Compound & Symmetry & Case & Theory & Remark & Result & experiment \\
\hline
Ti3Co3SiGe2 & P-6 & - & DFT-LDA & - & magnetic moment per atom 0.00 μB/atom & - \\
Mg2AgZn & Fm-3m & - & PBE+D3(BJ) & - & density of states N(E) averaged over approximately EF ± 0.4 eV 0.281 states/eV per atom & - \\
GeSiN₂O(100) surface & P2₁ & film thickness 14.4 Å & DFT (PBEsol) & - & calculated band gap Eg 2.95 eV & - \\
Ge₂N₂O & Cmc2₁ & V_O⁰, 30 atoms per supercell, pure elements as reference & MACE-MPA-0 (machine-learned potential) & - & E_f 3.65 eV & - \\
BaClBr & P4/nmm & (100) surface, 4.9 Å film & SCAN & doubtful: it includes the strain energy of another functional's geometry & E_surf 0.18 J/m² & - \\
HfZrSi2O8 & I-4m2 & B substituting for Si (site 2 of 2), 1 in 8 & SevenNet-0 (machine-learned potential) & - & ΔE_sub 3.31 eV & - \\
SnGeO₄(100) surface & P4̄2₁m & film thickness 4.6 Å & DFT (r2SCAN) & - & electron affinity (EA) 5.76 eV & - \\
Rb₂ClBr(110) surface & P4/mmm & film thickness 5.8 Å & PET-MAD-S 1.6 (machine-learned potential) & - & E_surf 0.20 J/m² & - \\
Li₄NI & R3̄m & Ni_Li (4-fold site), 6.25% Ni doping & DFT (PBE) & - & a 3.869 Å; lattice constant c 21.76 Å; average distance from the dopant site to its nearest neighbor 1.780 Å; relative variation of the volume per atom -0.670 % & - \\
TiMo₃S₈ & P6̄m2 & W_Mo (site 1 of 2), 1 in every 12 substituted & DFT-LDA & doubtful: it includes the strain energy of another functional's geometry & ΔE_sub 0.17 eV & - \\
zinc-blende AlP & F-43m & (110) surface, 11.6 Å film & HSE06@PBE & - & calculated min. direct gap 2.435 eV & bulk AlP (F-43m): smallest direct gap = 3.62 eV \\
CuPt-ordered GaAlAs₂(112̄0) surface & - & film thickness 4.1 Å & HSE06@PBE & - & calculated min. direct gap 2.536 eV & - \\
PbSiGe18 & Pm & - & DFT (r2SCAN) & doubtful: it includes the strain energy of another functional's geometry & ΔEf 0.05 eV/atom & - \\
ZrTi4N5 & Immm & (001) surface, 7.6 Å film & DFT (r2SCAN) & - & density of states N(E) averaged over approximately EF ± 0.2 eV 0.512 states/eV per atom & - \\
Mg6GaSb & Pmm2 & neutral Sb vacancy, 32-atom cell, from the pure elements & DFT (PBE) & doubtful: it includes the strain energy of another functional's geometry & E_f 1.16 eV & - \\
post-perovskite calcium iridate & - & F_O (5-fold site), 1 in every 18 substituted & vdW-DF-cx & - & density of states N(E) averaged over approximately EF ± 0.4 eV 0.475 states/eV per atom; DOS spin polarization near EF -5.75 %; total magnetization of the cell 2.132 μ_B; maximum site-projected spin moment 0.245 μ_B & - \\
TiNbS₄ & Cmmm & Cl_S (next to 2 Nb and 1 Ti), 1 in every 16 substituted & GFN1-xTB (tight binding) & - & density of states N(E) averaged over approximately EF ± 0.4 eV 0.859 states/eV per atom & - \\
3C-SiC & F-43m & (110) surface, 9.2 Å film, hydrogen-capped & PBEsol+D3 & - & ionization potential 5.08 eV & - \\
OsSbS(001) surface & P2₁/c & film thickness 8.7 Å & PET-OMat-S (machine-learned potential) & - & E_surf 1.19 J/m² & - \\
CoPtPdNi(110) surface & P4mm & film thickness 5.6 Å & DFT (PBEsol) & - & magnetic moment per atom 0.90 μB/atom & - \\
Ga6AlInO12 & P1 & - & DFT (PBE) & - & directionally averaged hole effective mass (harmonic mean) 3.648 m0 & - \\
RuIr & R-3m & (11-20) surface, 5.4 Å film & PET-MAD-S 1.6 (machine-learned potential) & - & E_surf 3.21 J/m² & - \\
CdZn₃O₄(112̄0) surface & P3m1 & film thickness 4.9 Å & DFT-LDA & - & electron affinity (EA) 4.98 eV & - \\
Ge₆SiC(112̄0) surface & P3m1 & film thickness 5.7 Å & DFT (PBEsol) & - & E_surf 0.78 J/m² & - \\